According to the study of adsorption in HSE06 (starting from r2SCAN's structures), the (0001) surface of ilmenite-type ZnTiO3 [R-3] has a HSE06 adsorption energy of OH of 2.39 eV.
At the the study of adsorption in HSE06 (starting from r2SCAN's structures) level, the (100) surface of Tm2SiO5 [P21/c] shows a HSE06 adsorption energy of OH of 2.08 eV.